Benchmark for α″-Fe8N

Lattice constant c
- calculated, GGA-PBEsol: 6.142 Å
- measured: 6.292 Å (α'', tetragonal, constrained precipitates in α-Fe matrix)
- measured: 6.29 Å (α'', 293 K)
- measured: 6.31 Å (α'')
- measured: 6.288 Å (α'')

Lattice constant a
- calculated, GGA-PBEsol: 5.571 Å
- measured: 5.718 Å (α'')
- measured: 5.72 Å (tetragonal, metastable phase, also written Fe16N2)

Net moment
- calculated, GGA-PBEsol: 2.024 μB/atom
- calculated, r²SCAN: 2.342 μB/atom
- calculated, HSE12: 2.518 μB/atom
- calculated, GGA-PBE: 2.132 μB/atom
- calculated, HSE: 2.425 μB/atom
- calculated, HISS: 2.491 μB/atom
- calculated, OFR2: 2.109 μB/atom
- calculated, r2SCAN+SOC: 2.278 μB/atom
- measured: 2.49 μB (saturation moment per atom, α″, at unit-cell volume 205.8 A3)
- measured: 2.09 μB (saturation moment per atom, α'')
- measured: 2.7 μB (saturation moment per atom, apparent average per Fe atom)
- measured: 2.13 μB (saturation moment per atom, α′, body-centred tetragonal)